O vacancy in the vicinity of the a-SiO₂/a-HfO₂ interface, 1.5 Å into the a-SiO₂ from interface 1 | DFT (r2SCAN) (remark: one site in one model; shallow levels aren't counted; the carrier is trapped on other atoms nearby) | stable charge with the Fermi level at the VBM of amorphous HfO2 2 e | stable charge with the Fermi level at the CBM of amorphous HfO2 -1 e
O vacancy in the vicinity of the a-Al₂O₃/a-HfO₂ interface, site in the amorphous Al₂O₃ film, 5.0 Å off interface 1, CN = 3 (Al) | TASK (remark: one site in one model; shallow levels aren't counted; includes a wider rearrangement of the stack; a lower state of another sort isn't counted; a lower structure may be missing) | stable charge with the Fermi level at the VBM of amorphous HfO2 2 e | stable charge with the Fermi level at the CBM of amorphous HfO2 0.00 e